crystal & symmetry & system & method & remark & result \\
\hline
YRh$_2$IrC & P4/mmm & - & r2SCAN & - & zz component of the Rh electric-field-gradient tensor in its principal axis system -2.11 ×10²¹ V/m²; rhodium electric field gradient (EFG) asymmetry parameter 0.05; zz component of the Ir electric-field-gradient tensor in its principal axis system -12.2 ×10²¹ V/m²; iridium electric field gradient (EFG) asymmetry parameter 0.00 \\
Ba$_5$Si$_2$N$_6$ & P2$_1$2$_1$2$_1$ & N interstitial (N$_\text{i}$) & r2SCAN with HSE06 band edges & - & charge-state transition level (1-/3-) under the CBM 0.34 eV \\
lead (001)/quartz-structured silica (0001) interface & - & - & r2SCAN+rVV10 & - & interlayer distance at the interface 3.43 Å \\
Sr$_4$Ir$_2$Zn$_3$ & C2/m & 193Ir Mössbauer spectrum & r2SCAN & - & ΔE$_Q$(Ir) 3.41 mm/s; zz component of the Ir electric-field-gradient tensor in its principal axis system 21.1 ×10²¹ V/m²; iridium electric field gradient (EFG) asymmetry parameter 0.54 \\
LiGdTe2 & R-3m & - & r2SCAN with spin–orbit coupling & - & magnetocrystalline anisotropy energy per unit volume 0.081 MJ/m³; MCA energy 0.059 meV per magnetic atom \\
MgGeF$_4$ & C2 & - & r2SCAN+rVV10 & - & per-axis rms displacement of Mg atoms from equilibrium at 0 K 0.054 Å; per-axis rms displacement of Ge atoms from equilibrium at 0 K 0.049 Å; per-axis rms displacement of F atoms from equilibrium at 0 K 0.067 Å \\
beta-antimony trioxide & - & substitutional N impurity at the O site (NO), Wyckoff site 8e at 0.15, 0.06, 0.86, growth conditions giving the lowest defect formation energy & r2SCAN with HSE06 band edges & - & formation energy for E$_F$ in the middle of the band gap 2.00 eV \\
Tm$_3$B$_5$O$_{12}$ & Pmna & substitutional Zr impurity at the Tm site (ZrTm), 4e site (0.13, 0, 0) & HSE06 & 4f levels left out & charge-state transition level (0/1-) referenced to the VBM 7.01 eV; charge-state transition level (0/1-) under the CBM 0.16 eV \\
MgCo$_3$FeO$_8$ & C2/m & - & r2SCAN+U & - & convex hull distance ΔE$_{hull}$ 99 meV/atom \\
Sr3Co4Si4 & I-43m & - & r2SCAN & The state that began with all its spins parallel has lost its moments, and lies 9.1 meV per spin above this order in r2SCAN, which is far less than parallel spins do in the model. So its spins don't follow the model, and none of these values can be relied on & antiferromagnetic ordering temperature 225 K \\
calcium telluride (100)/lead selenide (100) & - & - & r2SCAN+rVV10 & - & interfacial dipole -0.09 eV \\
ZrCoGe & P4/nmm & - & r2SCAN with spin–orbit coupling & - & μ$_{orb}$ of Zr (spins ∥ a) -0.009 Bohr magnetons \\
RbCr$_3$Se$_3$ & P6$_3$/m & - & r2SCAN & - & mean-field estimate of the ordering temperature 914 K; magnon bandwidth 207 meV \\
LaRh$_4$O$_8$ & R$\bar{3}$m & - & HSE06 & - & magnitude of the largest O magnetic moment within atomic spheres 0.24 Bohr magnetons; magnitude of the largest Rh magnetic moment within atomic spheres 0.16 Bohr magnetons \\
FeCo3Ga2 & P-3m1 & - & r2SCAN with spin–orbit coupling & - & magnetocrystalline anisotropy energy per unit volume -0.17 MJ/m³; MCA energy -0.018 meV per magnetic atom \\
NaAuS$_2$ & P2$_1$/c & - & r2SCAN & - & magnitude of C$_Q$(Au) 289 MHz; highest NQR transition frequency for Au 146 MHz \\
β-Ga$_2$O$_3$ (010) covered by tungsten mononitride & - & - & r2SCAN & - & interface energy 0.48 J/m2 \\
K$_2$CoTe$_3$O$_{12}$ & R$\bar{3}$m & - & r2SCAN & - & convex hull distance ΔE$_{hull}$ 0.0 meV/atom; cohesive energy 3.89 eV per atom; density 4.81 g/cm^3; formation energy with SOC -1.251 eV per atom \\
Ba3BiN & P63/mmc & - & HSE06 with spin–orbit coupling & - & thermopower S (undoped, a direction, 600 K) 190 μV K⁻¹; thermopower S (undoped, a direction, 900 K) 131 μV K⁻¹; thermoelectric power of the undoped crystal parallel to the c axis at 600 K 418 μV K⁻¹; thermoelectric power of the undoped crystal parallel to the c axis at 900 K 191 μV K⁻¹ \\
magnesium pyrovanadate & P$\bar{1}$ & substitutional Li impurity at the Mg site (Li$_\text{Mg}$), on the 2i (0.01, 0.29, 0.08) site & r2SCAN with HSE06 band edges & further charges may be stable & charge-state transition level (3+/2+) referenced to the VBM 0.19 eV; charge-state transition level (2+/1-) referenced to the VBM 1.20 eV; charge-state transition level (2+/1-) under the CBM 3.12 eV \\
La2RuC & Immm & - & r2SCAN+rVV10 & - & average atomic basin volume of lanthanum from Bader analysis 32.7 Å^3; average atomic basin volume of ruthenium from Bader analysis 27.5 Å^3; average atomic basin volume of carbon from Bader analysis 11.9 Å^3 \\
MnAl3 & Pnma & - & r2SCAN & - & bare plasma frequency ω$_{pl}$ 4.37 eV; r.m.s. Fermi speed 5.43 ×10⁵ m/s; ρ$_0$ × λ 15.4 ×10⁻¹⁶ Ω m²; minimum plasma frequency 3.55 eV; largest principal value of ω$_p$ 4.76 eV; resistivity–mean free path product along the best axis 13.5 ×10⁻¹⁶ Ω m² \\
SnGe$_2$Se$_3$ & P3m1 & - & r2SCAN+rVV10 & - & rms vibrational amplitude of tin in the c direction at 298 K 0.117 Å; u$_{rms}$ of Sn perpendicular to c at 298 K 0.106 Å; rms vibrational amplitude of germanium in the c direction at 298 K 0.109 Å; u$_{rms}$ of Ge perpendicular to c at 298 K 0.119 Å; rms vibrational amplitude of selenium in the c direction at 298 K 0.111 Å; u$_{rms}$ of Se perpendicular to c at 298 K 0.097 Å \\
γ-indium(III) selenide & - & p-type conduction & r2SCAN with spin–orbit coupling & - & maximum power factor divided by relaxation time at 300 K with a Seebeck coefficient magnitude of at least 100 μV/K 5.0 ×10¹⁰ W/(m K² s) \\